[SevenNet-0 (machine-learned potential)] Li₂OSe (P6̄m2) (remark: doubtful: it relaxed to a cell whose proportions differ from the given one's by over 8%): formation energy from the elements = -1.01 eV/atom
[MACE-MPA-0 (machine-learned potential)] 3R-silver indium oxide: lowest q = 0 optical phonon frequency ν_opt (minus sign if imaginary) = 74.25 cm^-1